Calculated properties

Calculations on water attack on the SiN_x model cluster Si(NH2)3-NH2 in the aqueous phase with rupture of the Si–N bond (etchant at 1 mol/L, no additional explicit waters, associative path other than the lowest found) with ωB97M-V/SMD//B3LYP-D4 (remark: this method missed its lab check; ωB97M-V's Si-N barriers are far below those from measured etch rates) yield an activation free energy at 25 °C (largest rise from the reactants or any earlier minimum) of 97.6 kJ mol⁻¹. With ωB97M-V/SMD//B3LYP-D4, we obtain for the aqueous cleavage of the Si-H bond of Si-H on the dimer of a nine-atom cage cut from Si(100) and capped with H (a cluster model of silicon) by NH2O⁻ (microsolvated by 3 extra waters, 1 mol/L etchant, associative route, not the most favorable path found) (remark: this method missed its lab check) an activation free energy at 25 °C (largest rise from the reactants or any earlier minimum) of 77.4 kJ mol⁻¹. Calculations on the aqueous H2O2 etch step on an oxidized Mo nitride surface (cluster MoO2(OH)-NHMoO2OH, Mo-N bond broken, O-O bond kept) (3 additional explicit waters, etchant concentration 1 mol/L, via initial coordination of the entering group to the metal) with PBE0-D3(BJ)/SMD//B3LYP-D4 (remark: this method missed its lab check; the metal has fewer neighbors than in many solids, so may react far more easily than its film; the metal may hold too few waters; ωB97M-V's barriers on metals are below measured ones; forms with a further bridge, which can be much lower, were left out) yield an activation free energy at 25 °C (largest rise from the reactants or any earlier minimum) of 8.4 kJ mol⁻¹ and a log10(k_Eyring/s⁻¹) per bond at 25 °C with 1 mol/L etchant of 11.3. With DLPNO-CCSD(T)/CBS//B3LYP-D4 plus ωB97M-V/SMD solvation, we obtain for Si-H bond oxidation by H2O2 together with F⁻ in water, with the Si(SiH3)(OH)2-H cluster representing silicon (+3 explicit H2O, [etchant] = 1 mol/L, preassociated, alternative to the lowest path, stepwise oxidation) (remark: this method missed its lab check) an activation free energy at 25 °C (largest rise from the reactants or any earlier minimum) of 90.9 kJ mol⁻¹. With PBE0-D3(BJ)/SMD//B3LYP-D4, we obtain for the Si–C bond-breaking reaction of Si(OH)2F-CH2SiH3 (a cluster modeling SiC or SiCO) with NH2O⁻ in water (3 further explicit waters, etchant at 1 mol/L, a second alternative to the lowest path found, direct path with no adduct) (remark: this method missed its lab check) an activation free energy at 25 °C (largest rise from the reactants or any earlier minimum) of 146.1 kJ mol⁻¹. Calculations on aqueous-phase scission of the Si-N linkage of the cluster Si(OH)3-N(SiH3)2 (model for Si3N4) by AcOH (associative attack at 1 molar etchant, with 3 more water molecules included explicitly) with ωB97M-V/C-PCM//B3LYP-D4 (remark: this method missed its lab check; ωB97M-V's Si-N barriers are far below those from measured etch rates) yield an activation free energy at 25 °C (largest rise from the reactants or any earlier minimum) of 83.3 kJ mol⁻¹ and a log10(k_Eyring/s⁻¹) per bond at 25 °C with 1 mol/L etchant of -1.8. With LC-ωPBE-D3(BJ)/SMD//B3LYP-D4, we obtain for the aqueous cleavage of the Si-N bond of SiF3-NHSiH3 (a cluster model of silicon nitride) by water (6 further explicit waters, in pure water, associative path) (remark: this method missed its lab check; rough, as its top isn't a saddle; ωB97M-V's Si-N barriers are far below those from measured etch rates) an activation free energy at 25 °C (largest rise from the reactants or any earlier minimum) of 26.8 kJ mol⁻¹ and a log10 of the per-bond transition state theory rate in s⁻¹ at 25 °C in pure H2O of 8.1. Calculations on Zr-O bond breaking by H2O2(aq), without O-O scission, in ZrO2 modeled as a ZrF3-OZr(OH)3 cluster (3 additional explicit waters, etchant concentration 1 mol/L, via initial coordination of the entering group to the metal) with ωB97M-V/SMD//B3LYP-D4 (remark: this method missed its lab check; the metal has fewer neighbors than in many solids, so may react far more easily than its film; the metal may hold too few waters; ωB97M-V's barriers on metals are below measured ones; forms with a further bridge, which can be much lower, were left out) yield an activation free energy at 25 °C (largest rise from the reactants or any earlier minimum) of 56.0 kJ mol⁻¹ and a log10(k_Eyring/s⁻¹) per bond at 25 °C with 1 mol/L etchant of 3.0. Calculations on the F⁻/NH4⁺ etching of the Si-H bond of the Si(GeH3)3-H cluster (model for SiGe) in water (3 additional explicit water molecules, 1 M preassociated etchant, associative pathway) with ωB97M-V/SMD//B3LYP-D4 (remark: this method missed its lab check) yield an activation free energy at 25 °C (largest rise from the reactants or any earlier minimum) of 105.3 kJ mol⁻¹ and a decadic logarithm of the Eyring–Polanyi rate per bond in s⁻¹ at 25 °C with the pre-formed etchant complex at 1 mol dm⁻³ of -5.7. With PBE0-D3(BJ)/SMD//B3LYP-D4, we obtain for the aqueous oxidation of the Ge-Si bond of GeH3-SiH3 (a cluster model of SiGe) by H2O2 with F⁻ (3 further explicit waters, etchant at 1 mol/L, its parts already together, multistep oxidation) (remark: this method missed its lab check; ωB97M-V's barriers for Ge and SiGe are far above those from measured etch rates) an activation free energy at 25 °C (largest rise from the reactants or any earlier minimum) of 95.7 kJ mol⁻¹ and a decadic logarithm of the Eyring–Polanyi rate per bond in s⁻¹ at 25 °C with the pre-formed etchant complex at 1 mol dm⁻³ of -4.0. With ωB97M-V/C-PCM//B3LYP-D4, we obtain for the aqueous cleavage of the Si-O bond of Si(OSiH3)F2-OSiH3 (a cluster model of SiO2) by acid hydrolysis with H3O⁺ (4 further explicit waters, etchant at 1 mol/L, associative path) (remark: this method missed its lab check; probably too high, as the hydronium must stay beside the bond) an activation free energy at 25 °C (largest rise from the reactants or any earlier minimum) of 78.7 kJ mol⁻¹ and a log10(k_Eyring/s⁻¹) per bond at 25 °C with 1 mol/L etchant of -1.0. Calculations on the SiHF-Si bond along an edge of a ten-atom silicon cage with H caps, as on Si(100), under aqueous H2O2/HCl oxidation (+3 explicit H2O, [preassociated etchant] = 1 M, one-step oxidation) with PBE0-D3(BJ)/SMD//B3LYP-D4 (remark: this method missed its lab check) yield an activation free energy at 25 °C (largest rise from the reactants or any earlier minimum) of 83.5 kJ mol⁻¹ and a decadic logarithm of the Eyring–Polanyi rate per bond in s⁻¹ at 25 °C with the pre-formed etchant complex at 1 mol dm⁻³ of -1.8.